Simulation summary

We ran WC on Hf4ZrSnN8 (Amm2) (remark: doubtful: it includes the strain energy of another functional's geometry) and found that its Hf$_{2}$ZrN$_{4}$–Hf$_{2}$SnN$_{4}$ mixing energy (Cmcm endmembers as reference) is -7.132 meV per atom.